{"formula": "Al3 Ga1 O8 Zn2", "sg": "Cm", "case": "+2.4% biaxial strain in the (100) plane", "xc": "PBEsol", "cell volume per atom [Å³/atom]": 10.4}
{"formula": "O2 Ti1", "sg": "Pnma", "expt.": "O2 Ti1 (anatase, I41/amd): hole mass 0.8 m_e", "xc": "PBE", "remark": "doubtful", "harmonic average of the effective mass of holes over crystal directions [m_0]": 3.150}
{"formula": "As1 In2 N1", "sg": "P-4m2", "case": "on the lattice of In2NP", "xc": "r²SCAN", "single-crystal elastic constant C44 [GPa]": 33.44, "Poisson's ratio νH in the Hill approximation": 0.377, "longitudinal sound speed in the polycrystalline material [km/s]": 4.749, "shear sound speed (polycrystalline) [km/s]": 2.113, "Debye temperature (elastic) [K]": 260.3}
{"formula": "La1 Lu1 Nb1 O8 Ta1", "sg": "P2", "case": "+1% biaxial strain in the (010) plane", "xc": "LAK", "harmonic average of the effective mass of holes over crystal directions [m_0]": 1.975}
{"formula": "Ag4 Cr3 Fe1 O8", "sg": "R-3m", "xc": "r²SCAN", "computed gap between occupied and unoccupied bands at the sampled k-points (may overestimate the band gap, reported as 0 below 0.1 eV) [eV]": 0.65}
{"formula": "As1 Bi1 O6 Ru2", "sg": "R3", "case": "-1% biaxial strain in the (0001) plane", "xc": "PBEsol", "cell volume per atom [Å³/atom]": 11.5}
{"formula": "Cr1 Ge1 Te3", "case": "free-standing 2D crystal, +4% biaxial strain in its plane", "xc": "PBE", "ionization energy [eV]": 5.39}
{"formula": "Hg2STe", "sg": "R3m", "xc": "PBEsol", "density of states within about 0.2 eV of the Fermi energy [states/eV per atom]": 0.080, "Voigt–Reuss–Hill shear modulus [GPa]": 13.24, "Young's modulus (Voigt–Reuss–Hill average) [GPa]": 36.37, "single-crystal elastic constant C11 [GPa]": 69.67, "single-crystal elastic constant C12 [GPa]": 36.75, "single-crystal elastic constant C13 [GPa]": 34.87}
{"formula": "S2 Zr1", "sg": "P21/c", "case": "+1.5% uniaxial strain along [001]", "expt.": "unstrained S2 Zr1 (P-3m1): band gap 1.7 eV", "xc": "HSE06@PBE", "computed electronic band gap [eV]": 1.56}
{"formula": "CuSn3O4", "sg": "P4mm", "case": "at 6 GPa", "xc": "r²SCAN+rVV10", "computed electronic band gap [eV]": 0.00}
{"formula": "Hf2 Nb1 O8 Zr1", "sg": "P-4m2", "xc": "r²SCAN", "remark": "doubtful", "density of states within about 0.4 eV of the Fermi energy [states/eV per atom]": 0.255}
{"formula": "Mo1 Re1 S2 Se2", "sg": "P-6m2", "xc": "PBE+D3(BJ)", "formation energy per atom [eV per atom]": -0.55}